DFT results

At the PBEsol level, sodium nickel aluminum selenide (NaNi2AlSe4) (I-42m) shows a volume of 20.5 Å³ per atom.